| crystal | system | theory | result |
|---|---|---|---|
| transition state of the gas-phase ligand exchange Ru(EtCp)2 + AlH3 → RuH(EtCp) + AlH2(EtCp) | singlet path, step 1 of 2 | ωB97X-D3(BJ) | Ru-C distance (bond that the reaction breaks) 2.15 Å; Ru-C Mayer bond order (bond that the reaction breaks) 1.69; Al-H distance (bond that the reaction breaks) 1.61 Å; Al-H Mayer bond order (bond that the reaction breaks) 0.75; Ru-H distance (bond that the reaction forms) 2.23 Å; Ru-H Mayer bond order (bond that the reaction forms) 0.19 |
| transition state of the gas-phase reaction Ru(EtCp)(dmpd) + Si(OH)(NH2)3 → Ru(OSi(NH2)3)(EtCp) + Hdmpd | singlet path; second reactant: a molecular model of a silanol on nitride; surface modeled: silicon nitride; Hdmpd: 2,4-dimethyl-1,3-pentadiene, dmpd: 2,4-dimethylpentadienyl | ωB97X-D3(BJ) | Ru-C distance (breaking bond) 2.13 Å; Ru-C Mayer bond order (breaking bond) 1.90; H-O distance (breaking bond) 1.22 Å; H-O Mayer bond order (breaking bond) 0.38; Ru-O distance (forming bond) 2.10 Å; Ru-O Mayer bond order (forming bond) 0.30 |